{"compound": "stannite-type Cu2ZnSnSe4", "system": "substitutional Sc on the Sn site, 1 out of 4", "method": "PBEsol", "substitutional energy [eV]": -2.33}
{"compound": "TiSi3C4(010) surface", "space_group": "No. 8", "system": "4.7 Å thick layer", "method": "PBEsol+DMFT", "largest long-lived d-shell local moment in the paramagnetic state [μB]": 0.029, "largest instantaneous d-shell magnetic moment [μB]": 1.451}
{"compound": "AlGeTe3", "system": "sheet", "method": "mBEEF", "IP [eV]": 5.74}
{"compound": "In5GaN4As2", "space_group": "No. 1", "system": "substitutional Ge on the As site (next to 1 Ga and 3 In), 1 out of 4", "method": "HSE06", "DOS within ~0.4 eV of EF [states/eV per atom]": 0.045}
{"compound": "VTaCSe2", "space_group": "No. 156", "method": "OFR2", "DOS within ~0.2 eV of EF [states/eV per atom]": 0.232}
{"compound": "TaNb2Mo3Co15Pt3", "space_group": "No. 1", "method": "PBEsol", "magnetization M [μ_B/atom]": 0.22}
{"compound": "Mg7Zn", "space_group": "No. 187", "system": "neutral Zn antisite on the Mg site (site 1 of 3), supercell size: 48 atoms", "method": "HSE06", "remark": "doubtful", "DOS within ~0.4 eV of EF [states/eV per atom]": 0.282}
{"compound": "CsYMnBr6(11-20) surface", "space_group": "No. 149", "system": "14.0 Å thick layer", "method": "r2SCAN", "E_surf [J/m2]": 0.17}
{"compound": "CsLiSnCl6", "space_group": "P312", "system": "(11-20) surface, 6.5 Å film", "method": "HSE06", "computed energy gap [eV]": 4.48}
{"compound": "Sc2SeS", "space_group": "P63/mmc", "system": "Cl substituting for Se, 1 in 8", "method": "rev-vdW-DF2", "remark": "doubtful: it includes the strain energy of another functional's geometry", "substitutional energy [eV]": 0.59}
{"compound": "AlPS2Se2", "space_group": "No. 16", "system": "neutral S antisite on the Se site, 24-atom supercell, referenced to the pure elements", "method": "HSE06+D3(BJ)", "remark": "doubtful: it includes the strain energy of another functional's geometry", "energy of formation [eV]": -0.49}
{"compound": "BaAgVTe3(001) surface", "space_group": "No. 11", "system": "9.5 Å thick layer", "method": "HISS", "magnetization M [μ_B/atom]": 0.33}